Relaxed structures from a DFT study of interstitial H at the perfect 60° dislocation in C (Fd-3m)

They can include metastable forms and reference structures, such as a clean host or a free molecule. Learned potentials proposed many of the starting structures, and made any amorphous part.

The defect in the dipole's cell (C576H, charge +1), relaxed in r2SCAN:
577
Lattice="12.0139 -12.4428 -0.6618 14.2418 12.4428 0.4701 0 0 10.0687" pbc="T T T"
C 15.653 -0.229 -0.069
C 17.011 0.333 -0.083
C 12.987 -10.64 0.025
C 14.512 -10.135 0.043
C 10.173 -2.403 0.029
C 14.47 -2.341 0.016
C 11.547 -1.85 -0.011
C 15.885 -1.789 0.014
C 10.165 -10.091 0.06
C 10.257 -8.556 0.098
C 14.614 -8.584 0.074
C 16.129 -8.09 0.106
C 11.713 -8.047 0.081
C 11.742 -6.506 0.09
C 16.14 -6.51 0.111
C 8.884 -6.012 0.148
C 13.191 -5.986 0.08
C 17.626 -5.981 0.15
C 8.87 -4.51 0.131
C 13.153 -4.432 0.063
C 17.577 -4.384 0.129
C 10.264 -3.951 0.08
C 14.588 -3.902 0.06
C 18.776 -2.235 0.115
C 7.422 -2.123 0.142
C 7.451 -6.495 0.221
C 19.058 -3.798 0.169
H 19.818 -1.719 0.167
C 7.206 -0.684 0.198
C 6.018 -4.048 0.327
C 21.181 -1.582 0.338
C 4.587 -4.477 0.395
C 6.043 -2.591 0.36
C 25.52 -0.258 0.432
C 21.259 -0.094 0.376
C 22.756 0.348 0.441
C 3.337 -1.869 0.523
C 22.954 1.876 0.545
C 3.577 -0.316 0.632
C 0.776 0.257 0.637
C 5.086 0.116 0.695
C 20.221 2.572 0.706
C 20.242 4.03 0.739
C 21.676 4.461 0.671
C 5.443 1.66 0.754
C 18.809 6.479 0.844
C 19.06 0.646 0.863
C 7.2 2.15 0.904
C 18.841 2.094 0.923
C 7.138 3.777 0.882
C 8.64 4.357 0.93
C 17.388 4.492 0.933
C 8.612 5.972 0.911
C 17.376 5.995 0.917
C 10.33 1.782 1.044
C 11.757 2.335 1.046
C 16.076 2.391 1.036
C 11.652 3.893 1.002
C 15.989 3.938 0.984
C 13.094 4.423 1.001
C 13.064 5.977 0.985
C 10.108 6.499 0.953
C 14.518 6.496 0.975
C 14.557 8.04 0.985
C 10.133 8.083 0.96
C 11.66 8.578 0.993
C 16.016 8.55 0.968
C 11.796 10.131 1.028
C 16.122 10.093 1.008
C 13.313 10.638 1.044
C 9.231 -0.34 1.145
C 10.583 0.223 1.131
C 14.697 1.842 1.074
C 13.506 -0.262 1.18
C 17.842 -0.124 1.203
C 14.898 0.283 1.164
C 10.826 -10.622 1.297
C 12.311 -10.113 1.296
C 12.414 -8.567 1.329
C 13.899 -8.058 1.334
C 13.923 -6.502 1.342
C 10.993 -4.454 1.339
C 15.352 -4.414 1.34
C 12.408 -3.919 1.314
C 12.301 -2.362 1.268
C 16.676 -2.289 1.327
C 9.444 -1.921 1.284
C 13.702 -1.824 1.252
C 18.121 -1.682 1.337
C 9.563 -8.035 1.379
C 9.592 -6.516 1.391
C 18.386 -6.502 1.435
C 11.023 -5.993 1.357
C 15.396 -5.985 1.356
C 8.165 -4.053 1.418
C 16.81 -3.864 1.362
C 8.129 -2.586 1.36
C 6.731 -6.008 1.522
C 6.737 -4.532 1.534
C 19.861 -4.304 1.468
C 21.418 -3.814 1.538
C 21.559 -2.241 1.594
C 23.163 -1.758 1.641
C 20.53 0.518 1.593
C 3.895 -3.946 1.691
C 3.964 -2.429 1.74
C 5.367 -2.015 1.702
C 23.364 -0.219 1.688
C 24.873 0.277 1.708
C 22.288 2.414 1.841
C 7.132 -0.625 1.898
C 5.665 -0.499 1.935
C 1.431 -0.275 1.888
C 2.951 0.225 1.912
C 20.86 1.994 1.873
C 22.363 3.932 1.892
C 3.181 1.767 1.962
C 4.774 2.238 2.01
C 4.85 3.814 2.04
C 6.38 4.311 2.108
C 19.526 4.505 2.054
C 19.528 5.984 2.065
C 7.86 6.503 2.141
C 8.035 1.682 2.226
C 18.166 2.479 2.238
C 9.418 3.854 2.219
C 18.113 3.996 2.178
C 10.887 4.404 2.242
C 15.257 4.443 2.243
C 10.854 5.977 2.226
C 15.234 5.983 2.226
C 12.333 6.494 2.241
C 16.665 6.506 2.191
C 16.7 8.023 2.204
C 8.339 0.15 2.303
C 12.534 1.818 2.331
C 16.827 1.893 2.305
C 9.516 2.284 2.26
C 13.939 2.355 2.315
C 13.839 3.91 2.268
C 12.37 8.05 2.251
C 13.859 8.561 2.256
C 13.979 10.109 2.293
C 15.465 10.62 2.292
C 11.342 -0.288 2.424
C 12.731 0.256 2.409
C 17.101 0.35 2.443
C 12.986 -10.64 2.543
C 14.477 -2.338 2.539
C 11.548 -1.851 2.512
C 15.901 -1.786 2.543
C 15.702 -0.229 2.461
C 10.154 -10.099 2.574
C 14.51 -10.133 2.56
C 10.252 -8.559 2.615
C 14.614 -8.582 2.592
C 16.132 -8.087 2.624
C 11.711 -8.049 2.598
C 11.742 -6.506 2.608
C 16.145 -6.504 2.629
C 13.191 -5.985 2.598
C 13.154 -4.431 2.581
C 17.601 -4.363 2.648
C 10.265 -3.953 2.603
C 14.592 -3.9 2.58
C 10.175 -2.405 2.551
C 7.385 -2.045 2.572
C 7.45 -6.501 2.741
C 8.884 -6.017 2.674
C 17.636 -5.972 2.667
C 8.871 -4.518 2.659
C 19.105 -3.778 2.69
C 19.033 -2.164 2.659
C 6.021 -4.029 2.838
C 20.819 -1.653 2.822
C 4.589 -4.468 2.909
C 6.041 -2.554 2.862
C 21.1 -0.123 2.872
C 22.686 0.322 2.943
C 3.345 -1.87 3.047
C 25.521 -0.258 2.953
C 22.932 1.864 3.057
C 3.603 -0.322 3.165
C 5.187 0.117 3.233
C 0.771 0.256 3.156
C 20.222 2.539 3.239
C 21.674 4.454 3.191
C 5.476 1.661 3.277
C 20.24 4.013 3.261
C 7.196 2.143 3.422
C 7.14 3.776 3.402
C 8.64 4.357 3.447
C 17.386 4.501 3.44
C 8.612 5.972 3.428
C 17.375 6.002 3.426
C 18.81 6.486 3.359
C 18.876 2.027 3.527
C 16.076 2.393 3.548
C 11.65 3.892 3.52
C 15.989 3.94 3.496
C 13.093 4.422 3.519
C 13.064 5.976 3.503
C 10.107 6.5 3.469
C 14.517 6.496 3.493
C 14.557 8.04 3.504
C 10.129 8.084 3.476
C 16.016 8.549 3.487
C 11.656 8.577 3.51
C 16.125 10.093 3.531
C 10.536 0.222 3.637
C 10.32 1.778 3.559
C 14.698 1.843 3.587
C 11.754 2.331 3.563
C 11.786 10.129 3.553
C 13.307 10.637 3.565
C 9.143 -0.361 3.654
C 13.511 -0.262 3.689
C 14.9 0.282 3.674
C 10.817 -10.626 3.812
C 12.306 -10.115 3.813
C 12.413 -8.569 3.846
C 12.41 -3.919 3.832
C 12.304 -2.363 3.785
C 16.723 -2.292 3.835
C 9.424 -1.906 3.793
C 13.705 -1.824 3.769
C 17.913 -0.161 3.792
C 13.899 -8.057 3.851
C 9.565 -8.036 3.897
C 9.595 -6.52 3.909
C 13.925 -6.502 3.859
C 11.024 -5.994 3.874
C 15.4 -5.983 3.873
C 10.996 -4.455 3.857
C 15.36 -4.411 3.856
C 8.146 -4.015 3.92
C 16.827 -3.859 3.877
C 8.093 -2.501 3.861
C 18.209 -1.69 3.863
C 18.39 -6.5 3.952
C 6.732 -6.001 4.035
C 6.733 -4.522 4.046
C 19.873 -4.312 3.987
C 21.409 -3.817 4.059
C 21.5 -2.244 4.093
C 23.102 -1.77 4.144
C 3.903 -3.943 4.21
C 5.411 -2.007 4.228
C 23.334 -0.229 4.194
C 24.855 0.271 4.218
C 20.605 0.489 4.167
C 19.131 0.607 4.197
C 3.986 -2.422 4.262
C 1.427 -0.274 4.4
C 2.94 0.225 4.421
C 20.899 2.002 4.398
C 22.304 2.417 4.362
C 22.37 3.933 4.41
C 5.762 -0.533 4.514
C 3.179 1.768 4.473
C 4.775 2.242 4.523
C 4.851 3.816 4.555
C 6.38 4.314 4.624
C 19.523 4.515 4.566
C 19.528 5.991 4.578
C 18.129 2.569 4.74
C 9.416 3.851 4.736
C 18.093 4.036 4.681
C 10.852 5.977 4.743
C 15.236 5.982 4.744
C 7.862 6.501 4.66
C 16.669 6.503 4.709
C 16.704 8.024 4.723
C 8.035 1.659 4.755
C 12.535 1.818 4.846
C 16.81 1.908 4.814
C 9.515 2.276 4.778
C 13.942 2.355 4.831
C 13.841 3.91 4.785
C 10.885 4.403 4.759
C 15.26 4.442 4.76
C 12.331 6.494 4.758
C 12.366 8.05 4.768
C 13.856 8.561 4.774
C 13.974 10.109 4.81
C 15.46 10.62 4.808
C 11.342 -0.289 4.933
C 8.392 0.107 4.891
C 12.733 0.257 4.917
C 11.547 -1.85 5.024
C 15.664 -0.231 4.966
C 17.02 0.33 4.951
C 12.986 -10.641 5.059
C 10.153 -10.101 5.094
C 14.512 -10.135 5.077
C 10.252 -8.561 5.133
C 14.615 -8.583 5.109
C 16.133 -8.087 5.141
C 11.71 -8.05 5.116
C 11.742 -6.507 5.125
C 16.147 -6.504 5.146
C 13.192 -5.985 5.115
C 13.156 -4.432 5.097
C 10.264 -3.951 5.115
C 14.595 -3.9 5.095
C 10.173 -2.403 5.063
C 14.485 -2.341 5.051
C 15.912 -1.788 5.051
C 8.884 -6.012 5.182
C 17.639 -5.971 5.185
C 8.869 -4.51 5.166
C 17.607 -4.361 5.165
C 19.113 -3.779 5.212
C 19.046 -2.16 5.189
C 7.422 -2.123 5.176
C 7.206 -0.684 5.232
C 7.451 -6.495 5.256
C 20.829 -1.661 5.349
C 4.587 -4.477 5.43
C 6.019 -4.048 5.361
C 6.043 -2.591 5.394
C 21.187 -0.125 5.407
C 25.513 -0.26 5.466
C 22.7 0.311 5.471
C 3.337 -1.869 5.557
C 22.936 1.86 5.579
C 3.577 -0.316 5.666
C 5.086 0.116 5.729
C 0.771 0.255 5.671
C 20.219 2.576 5.741
C 21.675 4.462 5.706
C 5.444 1.66 5.789
C 20.242 4.032 5.774
C 19.053 0.665 5.902
C 7.2 2.149 5.938
C 7.138 3.777 5.917
C 8.613 5.97 5.946
C 18.809 6.479 5.879
C 18.838 2.105 5.958
C 11.652 3.894 6.036
C 15.989 3.938 6.019
C 8.64 4.357 5.964
C 13.094 4.423 6.036
C 17.387 4.494 5.968
C 13.064 5.977 6.019
C 17.376 5.996 5.953
C 10.106 6.5 5.987
C 14.517 6.496 6.01
C 14.556 8.04 6.02
C 10.127 8.084 5.994
C 16.015 8.55 6.003
C 11.65 8.578 6.027
C 16.122 10.092 6.042
C 10.33 1.782 6.078
C 14.698 1.842 6.108
C 11.757 2.335 6.08
C 16.077 2.392 6.07
C 11.765 10.129 6.061
C 13.295 10.636 6.078
C 9.231 -0.34 6.179
C 13.509 -0.263 6.213
C 17.859 -0.118 6.241
C 10.583 0.224 6.165
C 14.901 0.282 6.197
C 10.821 -10.626 6.329
C 12.308 -10.115 6.329
C 12.408 -3.919 6.347
C 12.302 -2.363 6.3
C 16.722 -2.284 6.349
C 9.443 -1.921 6.319
C 13.705 -1.824 6.283
C 12.413 -8.568 6.362
C 13.899 -8.057 6.368
C 9.561 -8.037 6.412
C 9.591 -6.517 6.425
C 13.925 -6.501 6.375
C 11.022 -5.994 6.39
C 15.4 -5.982 6.389
C 10.993 -4.454 6.373
C 15.36 -4.409 6.371
C 16.828 -3.856 6.391
C 8.129 -2.586 6.394
C 18.208 -1.668 6.373
C 18.389 -6.502 6.47
C 19.871 -4.315 6.506
C 8.165 -4.053 6.452
C 6.731 -6.008 6.557
C 6.737 -4.532 6.568
C 21.408 -3.818 6.582
C 21.495 -2.247 6.619
C 20.509 0.52 6.623
C 3.895 -3.946 6.726
C 5.367 -2.015 6.737
C 23.103 -1.771 6.664
C 23.343 -0.229 6.715
C 24.858 0.269 6.737
C 3.965 -2.429 6.774
C 7.132 -0.625 6.932
C 1.43 -0.275 6.92
C 2.95 0.225 6.945
C 20.855 1.993 6.907
C 22.283 2.41 6.873
C 22.362 3.93 6.925
C 5.665 -0.499 6.969
C 3.181 1.767 6.995
C 4.774 2.239 7.044
C 4.851 3.814 7.074
C 6.38 4.311 7.142
C 19.526 4.505 7.089
C 19.528 5.984 7.1
C 18.112 3.997 7.215
C 7.861 6.499 7.178
C 16.665 6.506 7.226
C 16.7 8.023 7.239
C 8.339 0.15 7.337
C 8.035 1.682 7.261
C 16.827 1.893 7.34
C 9.516 2.284 7.294
C 13.939 2.355 7.348
C 18.165 2.481 7.273
C 9.418 3.854 7.253
C 13.839 3.91 7.302
C 10.886 4.405 7.277
C 15.257 4.443 7.277
C 10.853 5.978 7.26
C 15.234 5.983 7.26
C 12.331 6.494 7.276
C 12.366 8.051 7.284
C 13.856 8.561 7.29
C 13.974 10.109 7.322
C 15.463 10.62 7.324
C 12.731 0.256 7.442
C 12.534 1.818 7.364
C 11.548 -1.851 7.544
C 11.342 -0.288 7.457
C 15.702 -0.23 7.492
C 17.102 0.349 7.477
C 12.986 -10.64 7.575
C 10.153 -10.099 7.605
C 14.51 -10.133 7.593
C 10.252 -8.559 7.648
C 14.614 -8.583 7.625
C 11.71 -8.049 7.631
C 11.741 -6.507 7.641
C 13.191 -5.986 7.63
C 13.154 -4.432 7.612
C 10.265 -3.953 7.637
C 14.591 -3.9 7.609
C 10.175 -2.405 7.584
C 14.477 -2.338 7.562
C 7.385 -2.045 7.606
C 15.902 -1.788 7.563
C 16.131 -8.087 7.657
C 16.145 -6.505 7.662
C 8.884 -6.018 7.708
C 17.635 -5.973 7.7
C 8.871 -4.519 7.693
C 17.598 -4.365 7.68
C 19.102 -3.78 7.725
C 19.02 -2.164 7.711
C 7.449 -6.502 7.776
C 4.589 -4.468 7.944
C 6.021 -4.029 7.873
C 6.041 -2.554 7.896
C 20.815 -1.653 7.874
C 21.097 -0.123 7.904
C 25.521 -0.258 7.98
C 22.685 0.32 7.97
C 3.345 -1.87 8.08
C 22.932 1.863 8.089
C 3.602 -0.322 8.199
C 0.771 0.256 8.187
C 21.673 4.452 8.225
C 5.187 0.117 8.267
C 5.476 1.661 8.311
C 20.222 2.534 8.274
C 20.239 4.01 8.297
C 7.14 3.776 8.437
C 18.81 6.485 8.394
C 7.196 2.143 8.456
C 15.988 3.94 8.531
C 8.64 4.357 8.482
C 17.386 4.501 8.475
C 8.612 5.971 8.464
C 13.064 5.977 8.537
C 17.375 6.001 8.461
C 10.107 6.5 8.506
C 14.517 6.496 8.527
C 14.556 8.04 8.537
C 10.128 8.084 8.513
C 16.016 8.549 8.521
C 11.655 8.578 8.545
C 10.32 1.778 8.593
C 14.696 1.843 8.621
C 18.877 2.018 8.563
C 11.754 2.331 8.597
C 16.075 2.394 8.582
C 11.65 3.892 8.554
C 13.093 4.422 8.553
C 11.782 10.129 8.57
C 16.125 10.093 8.563
C 13.306 10.638 8.592
C 9.142 -0.361 8.688
C 13.508 -0.261 8.722
C 10.536 0.222 8.671
C 14.897 0.282 8.707
C 10.823 -10.622 8.844
C 12.309 -10.113 8.845
C 12.303 -2.363 8.816
C 9.424 -1.907 8.827
C 13.702 -1.824 8.798
C 17.893 -0.167 8.829
C 12.413 -8.568 8.879
C 13.898 -8.058 8.885
C 9.566 -8.035 8.93
C 9.595 -6.52 8.943
C 13.923 -6.503 8.892
C 11.024 -5.994 8.908
C 15.394 -5.987 8.906
C 10.996 -4.455 8.89
C 15.35 -4.417 8.886
C 12.409 -3.919 8.864
C 16.806 -3.869 8.904
C 8.093 -2.502 8.895
C 16.672 -2.298 8.85
C 18.12 -1.712 8.882
C 18.386 -6.502 8.986
C 19.859 -4.306 9.021
C 8.146 -4.016 8.955
C 6.732 -6.002 9.07
C 6.733 -4.523 9.08
C 21.416 -3.813 9.104
C 21.549 -2.239 9.126
C 3.902 -3.943 9.244
C 23.16 -1.756 9.176
C 23.356 -0.217 9.223
C 24.869 0.278 9.248
C 20.618 0.482 9.2
C 19.136 0.582 9.242
C 3.985 -2.422 9.296
C 5.411 -2.008 9.262
C 1.427 -0.274 9.432
C 20.902 2.001 9.434
C 22.308 2.419 9.395
C 22.37 3.934 9.443
C 5.762 -0.533 9.548
C 2.941 0.225 9.454
C 3.179 1.768 9.507
C 4.774 2.242 9.557
C 4.849 3.815 9.589
C 19.523 4.513 9.601
C 19.528 5.99 9.613
C 18.094 4.032 9.716
C 6.379 4.313 9.658
C 7.859 6.502 9.695
C 16.669 6.503 9.744
C 8.035 1.659 9.79
C 16.807 1.908 9.849
C 9.515 2.276 9.812
C 18.131 2.561 9.774
C 9.416 3.85 9.771
C 13.84 3.91 9.819
C 10.886 4.402 9.794
C 15.259 4.442 9.794
C 10.853 5.976 9.777
C 15.236 5.982 9.778
C 12.332 6.493 9.793
C 12.369 8.05 9.801
C 16.704 8.024 9.757
C 13.858 8.561 9.807
C 13.977 10.109 9.839
C 15.461 10.62 9.84
C 8.392 0.106 9.925
C 12.534 1.818 9.88
C 13.941 2.355 9.865
C 11.341 -0.289 9.967
C 12.732 0.257 9.951
